First-principles data

HSE06 hybrid DFT gives the In3Al2P2As3(100) surface (space group Imm2, No. 44) (slab thickness = 6.2 Å) an electron affinity of 4.6 eV. r²SCAN+D3(BJ)-ATM predicts that the La3AgO6(110) surface (space group P2/m, No. 10) (slab thickness = 9.5 Å) has an electron affinity of 4.1 eV. HSE06 hybrid DFT gives the In3Ga2P4Sb(010) surface (space group Cm, No. 8) (slab thickness = 8.2 Å) an electron affinity of 3.7 eV. HSE06 hybrid DFT gives the LaBiO2Se(010) surface (space group P2_1/m, No. 11) (slab thickness = 4.1 Å) an electron affinity of 1.8 eV. r2SCAN meta-GGA predicts that the YVO3(001) surface (space group Pnma, No. 62) (slab thickness = 5.2 Å) has an electron affinity of 3.2 eV. HSE06 hybrid DFT gives the GaNbO4(110) surface (space group Pnc2, No. 30) (slab thickness = 8.5 Å) an electron affinity of 4.6 eV. DFT (PBEsol) gives a neutral I vacancy (site 2 of 4) in a sheet of ZrTiI4 (36-atom cell) an electron affinity of 3.8 eV. HISS gives the K2PtAs2(100) surface (space group Cmcm, No. 63) (slab thickness = 6.3 Å) an electron affinity of 1.1 eV. HSE06 hybrid DFT predicts that the Ga2SnTe(110) surface (space group I-42d, No. 122) (slab thickness = 10.9 Å) has an electron affinity of 3.8 eV. WC predicts that the (010) surface of MgLa2ZrO6 (space group P21/c) (11.5 Å film) has an electron affinity of 1.7 eV. MGGAC gives an isolated sheet of ordered GaTe0.5S0.5 (space group C2/m, No. 12) (N = 2 layers) an electron affinity of 3.9 eV. r²SCAN+D3(BJ) gives an isolated sheet of SbInSeTe2 (space group R3m, No. 160) (1 ML) (remark: doubtful) an electron affinity of 4.2 eV. r2SCAN meta-GGA gives the (100) surface of LaAuO3 (space group P21/m) (15.3 Å film) an electron affinity of 2.4 eV. r2SCAN meta-GGA gives the In2Ga2P3As(11-20) surface (space group P3m1, No. 156) (slab thickness = 6.0 Å) an electron affinity of 4.4 eV. r2SCAN meta-GGA predicts that As substituting for Se (next to 1 Mo and 2 Re) in a sheet of TaMoReSe6 (1 in 18) (remark: doubtful) has an electron affinity of 5.2 eV. r²SCAN+D3(BJ) gives the Sc4GeO8(100) surface (space group C2/m, No. 12) (slab thickness = 10.1 Å) an electron affinity of 4.0 eV.